We ran DFT-PBE on B substituting for Si (site 4 of 8) in 24R-SiC (space group R3m) (4.17% B) and found that its lattice parameter along the a axis is 3.082 Å, its length of lattice vector c is 60.38 Å, its avg. dopant–NN distance (4 neighbors) is 1.756 Å and its ΔV/V (per-atom volumes) is -1.388 %.